First-principles data

PBEsol predicts that a slab cut parallel to the (100) plane of BaSi (with a thickness of about 7 Å) has a lattice parameter a of 4.082 angstrom, a b-axis lattice constant of 11.89 angstrom, an average nearest-neighbor distance of 2.872 angstrom and a z_max − z_min of the atomic positions of 4.784 angstrom.

GFN1-xTB (tight binding) gives Si4Ge3C (space group P-43m) an average volume per atom of 19.5 Å3/atom.

revPBE+D3 predicts that a freestanding sheet of ordered Sb2S1.5Te1.5 (space group Cm) (2-layer slab) (remark: doubtful) has an electron affinity (EA) of 5.15 eV.

PBEsol gives Zr2N(100) surface (space group P4_2/mnm) (5.4 Å thin film) a surface energy σ of 2.49 J m⁻².

SevenNet-l3i5 (machine-learned potential) predicts that AlN(110) surface (space group Fm-3m) (5.7 Å thin film) has a surface energy σ of 2.91 J m⁻².

PBEsol gives MoP2(010) surface (space group Cmc2_1) (22.3 Å thin film) a workfunction of 4.84 eV.

r²SCAN predicts that a neutral C vacancy defect (site 1 of 3) in Ti8C5 (space group R-3m) (simulation box of 26 atoms) has an average outward displacement of the defect's nearest neighbors of 0.061 angstrom and a maximum change in position of a host atom of 0.070 angstrom.

r2SCAN+D3(BJ) gives As at the S position (site 2 of 2) in MoSeS (space group P-3m1) (on 1 of 12 sublattice sites) a lattice parameter a of 3.246 angstrom, a lattice parameter c of 25.13 angstrom, an average nearest-neighbor distance at the 3-coordinate dopant site of 2.539 angstrom and a change in cell volume per atom of -0.158 %.

r²SCAN gives Sn at the Y position (site 1 of 2) in Y3InN4 (space group R-3m) (on 1 of 12 sublattice sites) a lattice parameter a of 3.423 angstrom, a lattice parameter c of 33.07 angstrom, an average nearest-neighbor distance at the 6-coordinate dopant site of 2.339 angstrom and a change in cell volume per atom of -1.059 %.

PBE predicts that HfO2(001) surface (space group Pbca) (15.3 Å thin film) has an ionization potential (IP) of 7.22 eV.

SCAN gives a neutral Mo-on-Ta antisite in TaMo2N3 (space group Pmm2) (24-atom cell, from the pure elements) (remark: doubtful: it includes the strain energy of another functional's geometry) a defect formation enthalpy ΔHf of 1.80 eV.

PET-MAD-S 1.6+D3(BJ) (machine-learned potential) predicts that BiSbSeTe2 (space group C2/m) (remark: without LO-TO splitting) has an ω_max(Γ) of 174 cm⁻¹.